Formula; Symmetry; System; Method; Remark; (-2/-1) thermodynamic transition level above the valence band edge [eV]; (-2/-1) thermodynamic transition level below the conduction band edge [eV]
lead(II) tellurite; P41; Pb_i; r2SCAN with HSE06 band edges; further charges may be stable; 3.40; 0.42